{"compound": "tetragonal PdIrSe2", "space_group": "P42/m", "method": "r2SCAN", "calculated energy band gap [eV]": 0.00}
{"compound": "CaBiO2Br", "space_group": "I4mm", "method": "HSE06", "calculated energy band gap [eV]": 3.25}
{"compound": "orthorhombic VIBr", "space_group": "Pca21", "method": "HSE06", "calculated energy band gap [eV]": 3.32}
{"compound": "double perovskite Sr2LuSbO6", "space_group": "P21/c", "method": "G0W0 with spin-orbit coupling", "calculated energy band gap [eV]": 6.02}
{"compound": "YNbO4", "space_group": "P2/c", "method": "DD-r2SCANH with spin-orbit coupling", "calculated energy band gap [eV]": 5.80, "measured": "YNbO4 (C2/c): optical gap = 4.3 eV (luminescence excitation spectrum)"}
{"compound": "tetragonal MnTi2O4", "space_group": "I41/a", "method": "r2SCAN+U+rVV10", "calculated energy band gap [eV]": 0.70}
{"compound": "Na2CuAlAs2", "space_group": "Ibam", "method": "HSE06", "calculated energy band gap [eV]": 1.45}
{"compound": "hexagonal Pb2HgF6", "space_group": "P-62m", "method": "HSE06", "calculated energy band gap [eV]": 3.73}
{"compound": "H4P2O3", "space_group": "P1", "method": "r2SCAN+D4", "calculated energy band gap [eV]": 4.54}
{"compound": "orthorhombic Sr2C6(CO3)F2", "space_group": "Amm2", "method": "HSE06", "calculated energy band gap [eV]": 0.30}
{"compound": "orthorhombic CmPtAl", "space_group": "Pnma", "method": "r2SCAN", "calculated energy band gap [eV]": 0.00}
{"compound": "rhombohedral TlYSe2", "space_group": "R-3m", "method": "r2SCANh", "calculated energy band gap [eV]": 2.00}
{"compound": "hexagonal CsNaSn2F6", "space_group": "P63mc", "method": "TASK", "calculated energy band gap [eV]": 5.07}
{"compound": "orthorhombic ordered Cd0.5Zn0.5S", "space_group": "Pmc21", "method": "HSE06", "calculated energy band gap [eV]": 2.66}
{"compound": "triclinic Ba5(Se3)(HF2)2F6", "space_group": "P1", "system": "start: HSE06", "method": "GW (G0W0@HSE06)", "calculated energy band gap [eV]": 3.49}
{"compound": "trigonal BaBi2O6", "space_group": "P-31m", "method": "HSE06", "calculated energy band gap [eV]": 2.85, "measured": "optical gap = 1.93 eV (diffuse reflectance)"}